Calculated properties

Within r²SCAN, YMg2Au8 (space group C2/m) is found to have a worst-axis ρ0λ of 17.7 ×10⁻¹⁶ Ω m². hexagonal Sn3Ir9Y3Si2 (space group P-62m) was studied in r²SCAN, where its worst-axis ρ0λ equals 51.2 ×10⁻¹⁶ Ω m². Within r²SCAN, rhombohedral Co8V5 (space group R-3m) is found to have a worst-axis ρ0λ of 43.1 ×10⁻¹⁶ Ω m² and a current spin polarization of 31 %. Within r²SCAN, orthorhombic Ga4AuRhY2 (space group Amm2) is found to have a worst-axis ρ0λ of 25.9 ×10⁻¹⁶ Ω m². Sc4RuIr (space group P4/mmm) was studied in r²SCAN, where its worst-axis ρ0λ equals 29.1 ×10⁻¹⁶ Ω m² and its current spin polarization equals 4 %. Within r²SCAN+rVV10, orthorhombic Nb3SiTe6 (space group Pnma) is found to have a worst-axis ρ0λ of 107 ×10⁻¹⁶ Ω m² and a current spin polarization of 10 %. hexagonal Rh6SrAs4 (space group P-6m2) was studied in r²SCAN, where its worst-axis ρ0λ equals 19.2 ×10⁻¹⁶ Ω m². Within r²SCAN, trigonal TiZr3C2Sb2 (space group P3m1) is found to have a worst-axis ρ0λ of 21.1 ×10⁻¹⁶ Ω m². tetragonal Zn2AuLa5 (space group I4/mcm) was studied in r²SCAN, where its worst-axis ρ0λ equals 44.5 ×10⁻¹⁶ Ω m². Within r²SCAN, monoclinic Ga4Rh2Y3 (space group C2/m) is found to have a worst-axis ρ0λ of 28.9 ×10⁻¹⁶ Ω m². hexagonal Ni12Eu2P7 (space group P-6) was studied in r²SCAN, where its worst-axis ρ0λ equals 35.7 ×10⁻¹⁶ Ω m² and its current spin polarization equals 0.0 %. Ta3Mo2 (space group I4/mmm) was studied in r²SCAN, where its worst-axis ρ0λ equals 9.53 ×10⁻¹⁶ Ω m². tetragonal NiFe2Ti3 (space group P4/mmm) was studied in r²SCAN, where its worst-axis ρ0λ equals 12.4 ×10⁻¹⁶ Ω m² and its current spin polarization equals 45 %. monoclinic Sn5In2Ca4 (space group P2/m) was studied in r²SCAN, where its worst-axis ρ0λ equals 37.3 ×10⁻¹⁶ Ω m². Within r²SCAN, hexagonal Pd2SbTe (space group P-6m2) is found to have a worst-axis ρ0λ of 12.8 ×10⁻¹⁶ Ω m². Within r²SCAN, tetragonal dihafnium silicide (space group I4/mcm) is found to have a worst-axis ρ0λ of 31.3 ×10⁻¹⁶ Ω m².